Simulation summary

Within r2SCAN, AlZn2Ag in Pmmm is found to have a Vzz at the Al nucleus of -1.48 ×10²¹ V/m², an EFG asymmetry (Al) of 0.55, an Al quadrupolar coupling magnitude of 5.26 MHz and a position of the highest-frequency peak in the aluminum NQR spectrum of 1.50 MHz.

Li3RaAs2 in C2/m was studied in r2SCAN, where its Vzz at the Ra nucleus equals -8.44 ×10²¹ V/m² and its EFG asymmetry (Ra) equals 0.78.

Within r²SCAN+rVV10, Cs2HoYSe4 in P2/m is found to have a Vzz at the Y nucleus of 1.51 ×10²¹ V/m² and an EFG asymmetry (Y) of 0.08.

Within r²SCAN+U+rVV10, FeAuCl5 in P-1 is found to have a Vzz at the Fe nucleus of 7.65 ×10²¹ V/m² and an EFG asymmetry (Fe) of 0.64.